Simulation summary

We ran scalar-relativistic LDA on a two-atom system of uncharged Al and S in free space (energies in the center-of-mass system, collision at zero impact parameter, lowest state found) (remark: not checked against measurements) and found that its distance of closest approach r_0 at E = 1 eV is 1.521 Å, its distance of closest approach r_0 at E = 3 eV is 1.470 Å, its distance of closest approach r_0 at E = 10 eV is 1.344 Å, its distance of closest approach r_0 at E = 30 eV is 1.143 Å, its distance of closest approach r_0 at E = 100 eV is 0.845 Å and its distance of closest approach r_0 at E = 300 eV is 0.610 Å.
When the reaction O-H* + SiH3(NMe2) → O-SiH3* + HNMe2 (first ligand exchange) on α-cristobalite SiO2(101) with a single-silanol density of 4.9 nm⁻² (A_cell = 1.63 nm²) is calculated with HSE06-D3(BJ)//r2SCAN+rVV10 (remark: r2SCAN+rVV10 missed its lab check on barriers), the E_act (adsorbed reactants → TS) is 0.36 eV, the ΔE_TS (vs. separated reactants) is -0.39 eV, the reverse energy barrier from the product state before desorption is 1.01 eV and the effective barrier with desorption included (largest climb from any state to a later one along the reaction path) is 0.75 eV.
When a C atom (in C9H17HfN2; bonded to H, 2 C and Hf; one of 5 alike) of the adsorbed product of the step HfCp(NMe2)3 → Hf(C5H5)(NMe2)2* + NMe2* on bare TiN(100) (coverage 0.86 per nm²) is calculated with r2SCAN+rVV10 (remark: the program warned about the relaxation's electronic state; the product may have lower forms), the r(C-H) is 1.08 Å, the smallest bond length d(C–C) is 1.41 Å, the longest C–C bond length is 1.43 Å, the r(C-Hf) is 2.48 Å and the height h above the top non-H atom of the adsorbate-free slab is 2.9 Å.
We ran HSE06 on an As interstitial defect (As(i)) in Si (charge 0, spin 1/2, about Cs symmetry, nucleus: Si with 4 Si at 2.36 Å, 5.29 Å from the atom with the most spin, mean of 2 alike) and found that its site spin magnetisation (Voronoi-cell integration) is 0.009 electrons, its s-orbital spin population in the atom's PAW sphere is 0.002 electrons and its integrated p spin density inside the atomic PAW sphere is 0.003 electrons.
We ran HSE06 on r2SCAN geometries on the I2-type BSF on (0001) in hexagonal CdS (P63mc) (2% biaxial compressive strain in the plane) and found that its electron potential-energy step across the fault, towards the cation face is -0.053 eV.
We ran a collision-limit estimate on PBE0-D3(BJ) on the gas-phase reaction AsMe2Ph → AsMe2 + Ph (remark: not checked against measurements) and found that its common logarithm of an upper bound on the high-pressure-limit rate constant in s⁻¹ at 200 °C is -14.5, its common logarithm of an upper bound on the high-pressure-limit rate constant in s⁻¹ at 300 °C is -8.6 and its common logarithm of an upper bound on the high-pressure-limit rate constant in s⁻¹ at 400 °C is -4.4.
We ran scalar-relativistic r2SCAN on a two-atom system of uncharged O and Ba in free space (oxygen projectile, barium target at rest, energies in the laboratory system, classical scattering by the repulsive branch of the lowest state identified) (remark: not checked against measurements) and found that its nuclear stopping cross-section ε_n at an incident energy of 112 eV is 64.5 eV Å², its nuclear stopping cross-section ε_n at an incident energy of 335 eV is 121 eV Å², its nuclear stopping cross-section ε_n at an incident energy of 1117 eV is 195 eV Å² and its nuclear stopping cross-section ε_n at an incident energy of 3350 eV is 269 eV Å².
When a Co interstitial defect (Co(i)) in 4H-SiC (spin state with total moment 2 μB for defect charge +1 and 1 μB for defect charge 0, metastable form of the defect at charge +1) is calculated with HISS + one-dimensional multiphonon theory with HSE06 coupling (remark: one charge is never the lowest (negative U); from an extrapolated curve; other routes probably dominate; such values missed their lab check badly, and real capture can be far faster), the direct multiphonon-emission cross section for valence-band hole capture at 300 K, q = 0 is 3.1e-22 cm².
When an O atom (of a hydroxyl; neighbours Ga at 1.98 Å (which has 5 O), In at 2.20 Å (6 O), Zn at 2.30 Å (5 O); H at 0.969 Å; 0.97 Å from the defect) at interstitial H (charge +1; as a hydroxyl; nearest metals Zn at 2.5 Å, Ga at 2.5 Å, In at 2.6 Å, Zn at 2.6 Å and In at 2.9 Å) in amorphous InGaZnO4 is calculated with LAK ΔSCF on r2SCAN geometries (remark: a learned potential made the glass; includes a lasting rearrangement of the glass; without the cell's charged background, about 0.2 eV higher per unit of positive charge), the O 1s chemical shift in binding energy, referenced to the average of all O sites in the defect-free film is 1.77 eV.
We ran rev-vdW-DF2 with HSE06 band edges on a Co interstitial defect (Co(i)) in tetragonal ordered Ge0.25Si0.75 (P-4m2) (ordered alloy, elemental reference states for all atomic chemical potentials) (remark: a lower state may be missing; not checked against measurements) and found that its ΔH_f (E_F = E_VBM + E_g/2) is 1.58 eV and its energetically most favorable charge state, Fermi level halfway between VBM and CBM is 0.00 e.
We ran harmonic transition-state theory on optB88-vdW//rev-vdW-DF2 on the reaction MoO(OH)* + H* → MoO* + H2O* on Mo(110) (remark: the same calculation in rev-vdW-DF2 missed its lab check on barriers; the saddle is only one stage's, and another may be higher; DFT didn't follow the whole path) and found that its log10 of the site-normalized forward rate constant in s⁻¹ at unit coverages, 200 °C is -7.3, its log10 of the site-normalized forward rate constant in s⁻¹ at unit coverages, 300 °C is -3.6, its log10 of the site-normalized forward rate constant in s⁻¹ at unit coverages, 400 °C is -1.0 and its log10 of the reverse rate constant in s⁻¹ at 300 °C, per site at unit coverages is 10.1.
We ran HSE06 on the As–vacancy complex (As(Ge)–Vac(O)) in rutile GeO2 (P42/mnm) (lowest-energy configuration for each charge state) (remark: the pair may not be bound; not checked against measurements) and found that its lowest eigenvalue of the elastic dipole tensor in charge state +3, with the Fermi level at the VBM (positive for lattice expansion) is 3.2 eV, its median eigenvalue of P_ij for q = +3 and E_F = E_v (positive = lattice expansion) is 6.3 eV and its highest principal component of the elastic dipole tensor, P_max (charge state +3, Fermi level at the valence band maximum, positive for expansion of the host) is 13.8 eV.
We ran r2SCAN+rVV10 on monoclinic (P21/c) ZrO2 with Al on 6.25% of the cation sites and compensating vacancies on 1.56% of the O sites, with the dopants filling adjacent cation planes in turn, normal to the polar phase's b axis (stress-free, Zr30Al2O63 cell) and found that its average low-frequency dielectric constant at constant strain is 19.7, its lowest principal low-frequency permittivity at constant strain, electronic plus ionic is 17.0, its intermediate principal component of the static permittivity tensor (clamped) is 20.1 and its maximum principal value of the clamped static dielectric tensor (constant strain) is 21.8.
We ran HSE06 on wurtzite GaN alloyed with Li and Ta at 12.5% and 12.5% of the cation sites, respectively (fully relaxed, single Ga36Li6Ta6N48 SQS) (remark: this method missed its lab check) and found that its computed energy band gap (counting any defect levels) is 1.61 eV.
When Mg on In's site next to Si on In's site in bixbyite In2O3 (Ia-3) (charge 0, on the In site with 6 O at 2.13 to 2.23 Å, atom: O with 1 Si at 1.66 Å and 2 In at 2.36 Å, 1.7 Å from the defect) is calculated with HSE06 ΔSCF on r2SCAN geometries (remark: such values missed their lab check), the binding-energy shift of the O 1s photoemission peak from its position in the defect-free material is 0.19 eV.
When the ligand transfer F* + SiCl2(CH3)2 → Cl* + SiFCl(CH3)2, which hands Cl to a top Zn atom (originally bonded to 4 F and 1 O) on fluorinated wurtzite ZnO(10-10), with 11.9 F per nm² (1.34 nm² cell) is calculated with RPBE//r2SCAN+rVV10 (remark: r2SCAN+rVV10 missed its lab check on barriers; a higher saddle may lie on the way; the surface is metastable, as it has a lower form), the E(TS) − E(adsorbed state) is 0.64 eV, the ΔE_TS (relative to the separated reactants) is 1.10 eV, the transition-state energy relative to the adsorbed products is 1.83 eV and the overall activation energy with desorption included, taken as the largest climb from any state to a later one is 1.10 eV.
We ran r2SCAN ΔSCF on r2SCAN+rVV10 geometries on a C atom (in CH3; bonded to 3 H, and to Si of the surface) of reacted AlMe2(OiPr) (split into C4H10AlO (on Co and Si) and CH3 (on Si)) on bare CoSi2(111), ending in a Si-Co-Si trilayer (coverage 0.91 per nm²) (remark: not checked against measurements; other products may be lower) and found that its shift in carbon 1s binding energy from that of C bonded to 3 H and Al in vapor-phase dimethylaluminum isopropoxide (DMAI), once the pre-adsorption surface work function is added is -0.84 eV, its initial-state part of the C 1s shift (relative to C bonded to 3 H and Al in gaseous AlMe2(OiPr), after adding the adsorbate-free surface's work function) is 1.71 eV and its final-state (screening) part of the C 1s shift (relative to C bonded to 3 H and Al in gaseous AlMe2(OiPr), after adding the adsorbate-free surface's work function) is -2.55 eV.
When cleavage fracture along a (0001) sheet of F_i defects in hexagonal Ru (P63/mmc) (1 F per 4 primitive in-plane unit cells (planar density 3.95 × 10¹⁴ cm⁻²), electrically neutral cell, fracture plane between layers initially 2.13 Å apart) is calculated with RPBE on rescaled r2SCAN geometries (remark: not checked against measurements), the change in relaxed ideal work of fracture per F atom (energy at the new surface minus that in the bulk, negative if embrittling) is -5.96 eV, the relative change in relaxed work of separation with respect to the pure crystal is -75.7 % and the energy per unit cross-sectional area to cleave into two relaxed surfaces is 1.184 J/m².
We ran r2SCAN-D4//ωB97X-D3(BJ) on the dipolar dissociation (DD) channel e⁻ + BrF3 → F⁻ + [BrF2]⁺ + e⁻ (gas phase) (remark: not checked against measurements) and found that its E_th (thermochemical, 0 K) is 9.81 eV.
When the gas-phase ion-pair formation e⁻ + AlCl3(OH2) → AlCl3⁻ + H2O⁺ + e⁻ is calculated with ωB97M-V//ωB97X-D3(BJ) (remark: not checked against measurements), the E_th (thermochemical, 0 K) is 12.36 eV.
When a two-atom system of uncharged P and Hf in free space (lowest electronic state found, relative to the separated-atom limit) is calculated with scalar-relativistic CCSD(T) (remark: not checked against measurements), the interaction energy ΔE_int at 0.45 Å is 2113.0 eV, the interaction energy ΔE_int at 0.5 Å is 1522.2 eV, the interaction energy ΔE_int at 0.6 Å is 827.9 eV, the interaction energy ΔE_int at 0.7 Å is 486.7 eV and the interaction energy ΔE_int at 0.8 Å is 302.6 eV.
When the IrH + H⁺ + 2e⁻ channel in the electron ionization of gas-phase IrH2 is calculated with B2GP-PLYP-D3(BJ)//ωB97X-D3(BJ) (remark: not checked against measurements), the E_th (thermochemical, 0 K) is 16.58 eV.
When the reaction CCHCHCCHCO* → CHCCHCHC* + CO* on Ir(111) is calculated with rev-vdW-DF2 (remark: not checked against measurements), the ΔE_rxn (species adsorbed separately) is -0.92 eV.
We ran rev-vdW-DF2 on an ordered monolayer of the alkyne C14H26 (R-C≡CH → RCC* + ½ H2, R = dodecyl) on pristine Cu(111) (1-molecule cell, 3.64 molecules/nm²) (remark: not checked against measurements) and found that its per-molecule reaction energy ΔE_r (from the uncoated surface and gaseous reactant, ΔE_r < 0 favorable) is -1.65 eV, its area-normalized reaction energy with respect to the uncoated substrate and the vapor (negative values favorable) is -6.0 eV/nm² and its Φ_bare is 5.07 eV.